magnesium oxide, point defect Cl$_\text{i}$; DD-RSH-CAM (remark: the guest may have taken a host atom's site); d$_{min}$(Cl–Mg), q = +1: 2.32 Å